When the reaction O-H* + O-NbF4* → (O)2NbF3* + HF (later ligand exchange; following O-H* + NbF5 → O-NbF4* + HF; the grafted Nb is bonded to one O and one OH of the surface) on a-SiO₂ with 4.1 OH/nm² (1.45 nm² surface cell) is calculated with ωB97M-V//r²SCAN+rVV10 (remark: not checked against measurements; one patch of a glass that a learned potential made), the ΔE to the non-interacting products (reaction energy) is 1.39 eV, the best-site reaction energy, products separated is 1.08 eV, the reaction energy with products still adsorbed is 1.11 eV and the desorption energy of the volatile product is 0.28 eV.
We ran r²SCAN on r²SCAN+rVV10 geometries on the reaction Se-Se + HF → Se-F + H-Se of one molecule with one Se-Se bond in non-crystalline As₂Se₃ (one bond chosen as typical (2.37 Å), attacked Se coordinated by 1 Se and 1 As, leaving Se by 1 Se and 1 As, angle to the bond 90°) (remark: the same calculation in r2SCAN+rVV10 missed its lab check on reaction energies; a learned potential made the glass) and found that its energy of the product minus that of the free molecule plus the empty glass is 1.53 eV.
We ran rev-vdW-DF2 on the reaction Cu(iPr-amd)* → Cu(CH3CH(CH3)NC(CH3)NC(CH3)CH3)* + H* on Al/Cu-terminated θ-CuAl2(101) (iPr-amd: N,N'-diisopropylacetamidinate) (remark: this method puts whole depositions too far uphill) and found that its reaction energy at infinite separation of the adsorbed species is 0.50 eV.
We ran rev-vdW-DF2 on the dissociation of adsorbed CH₃CH₂I into adsorbed CH₃CHI and H on Rh(111) at an EtCp precoverage of 1.9 nm⁻² (surface cell area 1.57 nm²) (remark: not checked against measurements) and found that its reaction energy at infinite separation of the adsorbed species is 0.35 eV.
When the reaction I* + H* → HI(g) (recombinative desorption) at two bonded surface atoms (Si-I and Ge-H) on otherwise H-passivated Si(110) surface (1.25 nm² supercell) is calculated with RPBE//r²SCAN+rVV10 (remark: not checked against measurements), the E(separated products) − E(initial state) is 1.90 eV, the ΔE_rxn to the adsorbed products, prior to product desorption is 1.89 eV and the energy of desorption of the volatile reaction product is 0.01 eV.
We ran rev-vdW-DF2 on Al(CH₃)₂F* → Al(CH₃)₂* + F* on Al/Ru-terminated RuAl(110) (remark: this method puts whole depositions too far uphill) and found that its reaction energy at infinite separation of the adsorbed species is 0.56 eV.
When H loss from Si₃H₈* to give SiH₃SiHSiH₃* and H* on the Si-terminated (10-12) facet of TaSi₂ already carrying 11.8 Si adatoms per nm² (surface cell area 1.53 nm²) is calculated with RPBE//rev-vdW-DF2 (remark: not checked against measurements), the reaction energy at infinite separation of the adsorbed species is -1.42 eV.
When the reaction Cl* + H* → HCl(g) (recombinative desorption) at two top atoms that face each other across a trough (Si-Cl and Si-H) on otherwise hydrogen-terminated Si(110) surface (1.25 nm² surface cell) is calculated with HSE06-D3(BJ)//r²SCAN+rVV10 (remark: not checked against measurements), the ΔE to the non-interacting products (reaction energy) is 3.13 eV, the reaction energy with products still adsorbed is 2.86 eV and the desorption energy of the volatile product is 0.27 eV.
We ran r²SCAN+rVV10//rev-vdW-DF2 on the reaction CH3OH* → CH3* + OH* on Ir(111) precovered with 1.9 (MeCp) per nm² (surface cell area 1.61 nm²) (remark: not checked against measurements) and found that its reaction energy at infinite separation of the adsorbed species is -0.43 eV.
When the reaction F* + H* → HF(g) (recombinative desorption) at the two atoms of one dimer (Ge-F and Ge-H) on hydrogen-passivated (2×1) reconstruction of the germanium (001) surface, outside the reaction site (2.56 nm² surface cell) is calculated with HSE06-D3(BJ)//r²SCAN+rVV10 (remark: not checked against measurements), the ΔE to the non-interacting products (reaction energy) is 1.63 eV, the reaction energy with products still adsorbed is 1.36 eV and the desorption energy of the volatile product is 0.27 eV.
We ran optB88-vdW//rev-vdW-DF2 on H transfer from adsorbed PH₂ to the Mo/Si-terminated tetragonal MoSi₂(110) surface to give PH* and H* (remark: not checked against measurements) and found that its reaction energy at infinite separation of the adsorbed species is -0.24 eV.
When the ligand transfer F* + SiCl3(CH3) → Cl* + SiFCl2(CH3), which hands Cl to a top Al atom (originally bonded to 5 F) on α-AlF₃(01-12) (CN = 5 site) (1.92 nm² surface cell) is calculated with HSE06-D3(BJ)//r²SCAN+rVV10 (remark: not checked against measurements; the ligand ends on another atom), the reaction energy from the strongest-bound state located to the separated products is 1.29 eV.
We ran r²SCAN+rVV10//rev-vdW-DF2 on HCO* → CO* + H* on Hf/N-terminated HfN(100) (remark: not checked against measurements) and found that its reaction energy at infinite separation of the adsorbed species is 0.34 eV.
When Ti(CH₂)(CH₃)* → Ti(CH₃)* + CH₂* on the Si/Ti-terminated C54-TiSi₂(131) surface, indexed with a < b < c is calculated with RPBE//rev-vdW-DF2 (remark: this method puts whole depositions too far uphill), the reaction energy at infinite separation of the adsorbed species is 0.41 eV.
When the reaction AlH2(EtCp)* → AlH2* + (EtCp)* on Al-terminated NiAl(100) is calculated with RPBE//rev-vdW-DF2 (remark: this method puts whole depositions too far uphill; an adsorbate's ring lies on the surface, and has nearly left its metal), the reaction energy at infinite separation of the adsorbed species is -0.83 eV.
When the reaction Ca-O + HF → Ca-F + H-O of one molecule with one Ca-O bond in non-crystalline CaMgSi₂O₆ (a single bond of length 2.31 Å selected for low TS energy, target Ca bound to 6 O, departing O bound to 1 Si plus 2 Ca at 108° and 132° from the bond) is calculated with PBE0-D3(BJ) on r²SCAN+rVV10 geometries (remark: the same calculation in r2SCAN+rVV10 missed its lab check on reaction energies; a learned potential made the glass; other bonds change too; the search is unsure in glasses with a metal; the molecule falls apart with no barrier; the attacked bond doesn't fully break), the energy of the product minus that of the free molecule plus the empty glass is -1.55 eV.